Computed values

Q: What does DFT (r2SCAN) give for Au8Sn2Zn (C2/m)?
A: The permittivity at 633 nm (ε1) is -20 and the permittivity at 633 nm (ε2) is 15.

Task: estimate the DFT (r2SCAN) result for Cu2Y3Zn (P4/mmm).
Answer: permittivity at 633 nm (ε1) -0.80 and permittivity at 633 nm (ε2) 9.9

Task: estimate the DFT (r2SCAN) result for Ca5Cu3 (P4/mmm).
Answer: permittivity at 633 nm (ε1) -10 and permittivity at 633 nm (ε2) 6.0

Task: estimate the DFT (r2SCAN) result for GeRhZr4 (I422).
Answer: permittivity at 633 nm (ε1) -8.4 and permittivity at 633 nm (ε2) 21

Q: What does DFT (r2SCAN) give for BiTh2N2 (I4/mmm)?
A: The permittivity at 633 nm (ε1) is 5.8 and the permittivity at 633 nm (ε2) is 1.0.

Q: What does r²SCAN+rVV10 give for Ag2AlSe4Te (P1)?
A: The permittivity at 633 nm (ε1) is 11 and the permittivity at 633 nm (ε2) is 5.3.

Q: What does DFT (r2SCAN) give for BaIn2Ni2 (C2/m)?
A: The permittivity at 633 nm (ε1) is -6.1 and the permittivity at 633 nm (ε2) is 15.

Q: What does DFT (r2SCAN) give for Fe2Ni (Cmcm)?
A: The permittivity at 633 nm (ε1) is -3.3 and the permittivity at 633 nm (ε2) is 19.

Task: estimate the DFT (r2SCAN) result for AlMgY4Zn2 (R-3m).
Answer: permittivity at 633 nm (ε1) 4.7 and permittivity at 633 nm (ε2) 20

Task: estimate the DFT (r2SCAN) result for N4Ti4V (I4/m).
Answer: permittivity at 633 nm (ε1) -7.5 and permittivity at 633 nm (ε2) 22

Task: estimate the DFT (r2SCAN) result for Al2PdPt9 (P4/mmm).
Answer: permittivity at 633 nm (ε1) -8.7 and permittivity at 633 nm (ε2) 26

Task: estimate the DFT (r2SCAN) result for Ba3Pt3Zn8 (Immm).
Answer: permittivity at 633 nm (ε1) -5.8 and permittivity at 633 nm (ε2) 13